Simulation summary

HSE06+D3 run on PbH3F2NOS (space group P-1), pressurized to 0.5 GPa finished: mean electron effective mass = 0.76 electron masses
PBEsol+D3(BJ) run on CdZn7S7Se (space group P3m1) finished: mean electron effective mass = 0.16 electron masses
r2SCAN+rVV10 run on Te2Se (space group P63mc), uniaxial strain ∥ [0001]: +1.5% finished: mean electron effective mass = 0.12 electron masses
DFT (r2SCAN) run on ordered Rb0.5Li0.5HBrCl (space group P1) finished: mean electron effective mass = 0.45 electron masses
optB88-vdW run on H2CdF4 (space group C2/m), pressurized to 7.5 GPa finished: mean electron effective mass = 0.48 electron masses
rVV10 run on aluminum nitride (AlN) (space group Fm-3m), uniaxial strain ∥ [001]: -0.75% finished: mean electron effective mass = 0.39 electron masses
BLYP+D3(BJ) run on In4Ga2Se5S (space group P3m1) finished: mean electron effective mass = 0.12 electron masses
PBEsol+D3(BJ) run on C6H8O4 (space group P1), pressurized to 4 GPa (remark: doubtful: the cell's symmetry or starting geometry may have kept it from a lower structure) finished: mean electron effective mass = 2.46 electron masses
r2SCAN+D3(BJ)-ATM run on lithium hexafluorostannate (Li2SnF6) (space group P321) finished: mean electron effective mass = 0.78 electron masses
r2SCAN+D4 run on C2H6Hg2O6S2 (space group C2/c), pressurized to 4.5 GPa finished: mean electron effective mass = 0.67 electron masses
DFT (PBEsol) run on Au2GeSe3 (space group Cc) finished: mean electron effective mass = 0.29 electron masses
TASK run on AgAu3Ga4O8 (space group R-3m) finished: mean electron effective mass = 0.49 electron masses
HSE03 run on Cs2AuH5 (space group I4mm), -3% biaxial strain parallel to (001) finished: mean electron effective mass = 0.70 electron masses
mBJ run on Lu2Pt2O7 (space group Fd-3m), -1.2% biaxial strain parallel to (111) finished: mean electron effective mass = 1.30 electron masses
PBEsol+D3(BJ) run on CH4As2Te (space group P21/c) finished: mean electron effective mass = 0.95 electron masses
SCAN+rVV10 run on Ba4CdO5 (space group I4/m), on the lattice of Ba4SrO5 finished: mean electron effective mass = 0.40 electron masses